Within DFT-PBEsol, Mg2Pb3Se3Te2 [Imm2] is found to have a CBM effective mass of 0.19 m0.
orthorhombic CaAg2GeF8 [Cmmm] was studied in HISS, where its CBM effective mass equals 0.61 m0.
rhombohedral TiCl2 (titanium(II) chloride) [R3m] was studied in r2SCAN+rVV10, where its CBM effective mass equals 1.21 m0.
Within DFT-r2SCAN, tetragonal CaCoF4 [I4_1/a] (remark: doubtful) is found to have a CBM effective mass of 9.20 m0.
Within vdW-DF3-opt1, rhombohedral Cs4BeP2 [R-3m] is found to have a CBM effective mass of 0.34 m0.
Within LAK, GaAl3As2Sb2 [P3m1] is found to have a CBM effective mass of 0.09 m0.
Within rVV10, a sheet of Cu2SnCl6 [R3] (1 layer) is found to have a CBM effective mass of 0.35 m0.
Within vdW-DF-cx, monoclinic K2Na2PbO4 [C2/m] is found to have a CBM effective mass of 0.34 m0.
Within r2SCAN+D3(BJ), an atomically thin sheet of monoclinic Bi2Sb2S3Te3 [Pm] (1 layer) is found to have a CBM effective mass of 0.17 m0.
Within DFT-PBEsol, AgAu3Hg4SeS3 [P1] is found to have a CBM effective mass of 0.20 m0.
Within DFT-HSE06, trigonal Cd2HgZn3Te6 [P31m] is found to have a CBM effective mass of 0.10 m0.
rhombohedral NaAlSnPbO6 [R3] was studied in DFT-HSE06, where its CBM effective mass equals 0.28 m0.
monoclinic Cd3Zn3S4Se2 [C2] was studied in DFT-r2SCAN, where its CBM effective mass equals 0.15 m0.
tetragonal Ba4SbBiO [I4mm] was studied in DFT-PBEsol, where its CBM effective mass equals 0.16 m0.
orthorhombic Cs2PtCl2Br2 [Pmm2] was studied in DFT-PBEsol (remark: doubtful), where its CBM effective mass equals 0.96 m0.
orthorhombic CsCNSe [Pnma] was studied in SCAN+rVV10, where its CBM effective mass equals 0.55 m0.
An atomically thin sheet of monoclinic Hf2Pt3S7Se3 [Cm] (1 layer) was studied in r2SCAN+rVV10, where its CBM effective mass equals 0.51 m0.
Within DFT-PBEsol, tetragonal SrGeN2 [I-42d] is found to have a CBM effective mass of 0.28 m0.
Within r2SCAN+rVV10, monoclinic At2Br [C2] is found to have a CBM effective mass of 0.65 m0.
Within r2SCAN-L, Ba2SrCaSeS3 [Pm] (remark: doubtful) is found to have a CBM effective mass of 0.46 m0.
Within MVS, tetragonal MgTl2SiSe4 [I-42m] is found to have a CBM effective mass of 0.31 m0.
InSbNb2O8 [C2] was studied in vdW-DF2, where its CBM effective mass equals 1.01 m0.
An atomically thin sheet of monoclinic CrPS3Te [C2/m] (2 layers) was studied in HISS, where its CBM effective mass equals 0.37 m0.
Within DFT-r2SCAN, trigonal MgCd3STe3 [P3m1] is found to have a CBM effective mass of 0.14 m0.
An atomically thin sheet of rhombohedral Te2Se [R3m] (2 layers) was studied in DFT (LDA), where its CBM effective mass equals 0.08 m0.
Within optPBE-vdW, orthorhombic AgGaSO [I2_12_12_1] (remark: doubtful: the gap is so narrow that the bands may be inverted) is found to have a CBM effective mass of 0.15 m0.
Within DFT-PBEsol, Cd4ZnSe4Te [C2] is found to have a CBM effective mass of 0.05 m0.
Y3In3Se2S4 [P1] was studied in DFT-PBEsol (remark: doubtful), where its CBM effective mass equals 0.39 m0.
Within DFT-r2SCAN, hexagonal MgZrSe2 [P6_3/mmc] is found to have a CBM effective mass of 0.59 m0.
Within DFT-r2SCAN, tetragonal SrPb3Ba2B2N6 [I4mm] is found to have a CBM effective mass of 0.30 m0.
InGeTe3 [P-31m] was studied in r2SCAN+D3(BJ)-ATM (remark: doubtful), where its CBM effective mass equals 0.41 m0.
Within DFT-PBEsol, orthorhombic Li3NbO4 (trilithium niobate) [Pmn2_1] is found to have a CBM effective mass of 3.50 m0.